Computed values

V₂TiHfO₈ in Immm, orthorhombic
functional: PET-OMat-S (machine-learned potential)
VRH shear modulus G: 106.4 GPa
Young's modulus E in the Hill approximation: 273.6 GPa
Poisson's ratio νH in the Hill approximation: 0.286

AgCo in P6̄m2, hexagonal, (112̄0) facet, 5.4 Å slab
functional: GGA-PBE
magnetic moment: 0.88 μB per atom